Simulation summary

According to r²SCAN+rVV10, a shorted capacitor of polar (Pca21) Hf0.5Zr0.5O2 (001) between RuAl(110) electrodes (8 cation planes thick, ordered alloy, CsCl-type RuAl strained to fit the film, abrupt single-domain model, polarization counted from cubic fluorite, with 1/2 O removed and 1/2 F added for each outermost cation at its top interface, polarized away from the top interface, at the interface that the polarization points away from) (remark: not checked against measurements) has a surface density of contacts between the film's Zr and the electrode's Ru of 6.3 per nm², a shortest Zr(film)–Ru(electrode) distance of 2.83 angstrom, a mean interfacial bond length between film Zr and electrode Ru of 3.23 angstrom, a surface density of contacts between the film's Hf and the electrode's Ru of 6.3 per nm², a shortest Hf(film)–Ru(electrode) distance of 2.84 angstrom and a mean interfacial bond length between film Hf and electrode Ru of 3.35 angstrom.